Computed values

Within DFT (PBEsol), Pb2HfOS3 (space group Immm, no. 71) (fixed Ba2HfOS3 cell) (remark: doubtful: two programs disagree under PBEsol; without LO-TO splitting) is found to have a highest zone-center phonon frequency of 365 cm-1.

VTiSiC3 (space group P3m1, no. 156) (under an applied pressure of 3 GPa) was studied in DFT (PBEsol) (remark: without LO-TO splitting), where its highest zone-center phonon frequency equals 797 cm-1.

Within DFT (PBEsol), CSi3 (space group P-6m2, no. 187) (biaxial ε∥ = +1.5%, (0001) plane) (remark: without LO-TO splitting) is found to have a highest zone-center phonon frequency of 741 cm-1.

Within hybrid DFT (HSE06), Ta2CrIr (space group P4/mmm) (-2.4% biaxial strain in the (001) plane) (remark: without LO-TO splitting) is found to have a highest zone-center phonon frequency of 299 cm-1.